Calculated properties

compound	symmetry	system	functional	result
Be3Zn3Te4Se2	P1	-	r2SCAN+D3(BJ)-ATM+SOC	energy of mixing from BeZnTe2 and BeZnSe2 in the R3m structure 17.62 meV/atom
Sc2HfN	Immm, #71	-	r2SCAN meta-GGA	lattice constant a 3.303 Å; lattice constant b 4.379 Å; lattice constant c 10.02 Å; density 6.469 g/cm³; mean distance to the nearest neighbour 2.217 Å; shortest distance from N to its first shell of neighbours 2.189 Å
Li2ThBr6	P-31m	-	HSE06+D3(BJ)	theoretical band gap 5.31 eV
TaW3N4	Cmm2	-	optPBE-vdW	density of states within about 0.2 eV of the Fermi level 0.457 states/eV per atom
ScAgSeTe	R-3m, #166	-	r2SCAN meta-GGA	mean electron mass 0.80 m_e
Ag2VPO6	C2/m, #12	at 2 GPa	DFT (PBEsol)	theoretical smallest direct gap 1.810 eV
YTaN2	P63/mmc, #194	-	MS-B86bl	density of states within about 0.2 eV of the Fermi level 0.026 states/eV per atom
Au2CrO2	P-3m1, #164	-0.5% biaxial strain in the (0001) plane	r2SCAN meta-GGA	lattice constant a 2.912 Å; lattice constant c 8.849 Å; density 12.22 g/cm³; mean distance to the nearest neighbour 2.081 Å; shortest distance from O to its first shell of neighbours 1.955 Å; longest distance from O to its first shell of neighbours 1.955 Å
ScPd2Ga	P4/mmm	-	PET-OMAD-S (machine-learned potential)	energy of formation -0.79 eV/atom
Cd3ZnSe3Te	Cm, #8	-	MGGAC	hole mass (harmonic mean over directions) 0.413 m_e
RhCoPd2As2	P-4m2, #115	-	HISS	volume 14.2 Å³/atom
MgZn2Sb2	P-3m1, #164	-	HSE06 hybrid DFT	theoretical band gap 0.00 eV